Simulation summary

WVGe<sub>2</sub>Si<sub>2</sub> (space group No. 123) by PBEsol => volume per atom 13.7 Å³/atom
B<sub>2</sub>AsN (space group No. 160) by rSCAN => electronic DOS in a window of about ±0.2 eV centered on the Fermi energy 0.037 states/eV per atom
anti-litharge copper iodide, +2% uniaxial strain along [110], other dimensions held by PET-OMAD-S+D3(BJ) (machine-learned potential) => lowest zone-center optical phonon frequency (negative if imaginary) 14.57 cm^-1
CoNiSi4 (space group I41/amd) by rSCAN => electronic DOS in a window of about ±0.4 eV centered on the Fermi energy 0.181 states/eV per atom
Sc2FeAlO6 (space group P4/mmm), at 12 GPa by PBE => magnetization M 0.12 Bohr magnetons per atom
RbNi4Sn6 (space group Fddd) by PBE => length of lattice vector a 8.193 Å, b lattice parameter 9.733 Å, unit-cell edge length c 23.12 Å
Ni<sub>5</sub>PtFe<sub>2</sub>Mn<sub>2</sub> (space group No. 99), -1% uniaxial strain along [001] by PBE => theoretical band gap 0.00 eV
FeSeS (space group Pmn21), +2.4% biaxial strain in the (100) plane, other dimensions held by PET-OMAD-S (machine-learned potential) => strain energy E<sub>s</sub> 17.63 meV atom⁻¹, average in-plane stress (tensile positive) 7.605 GPa
MgY2Ge2 (space group P4/mbm), +3% biaxial strain in the (100) plane, other dimensions held by PBEsol => mean nearest-neighbour (NN) spacing 2.783 Å, shortest center-to-vertex distance in the Mg coordination polyhedron 2.858 Å, d<sub>max</sub> from Mg to its first coordination shell 2.939 Å
ZnLa<sub>2</sub>O<sub>4</sub> (space group No. 64) by PBE => effective mass of electrons 1.37 mₑ
SnZrMg<sub>4</sub>O<sub>8</sub> (space group No. 10), +3% biaxial strain in the (001) plane by LAK => theoretical band gap 4.17 eV
ReMnCa<sub>3</sub>O<sub>7</sub> (space group No. 107) by PBEsol => E<sub>form</sub> -2.39 eV atom⁻¹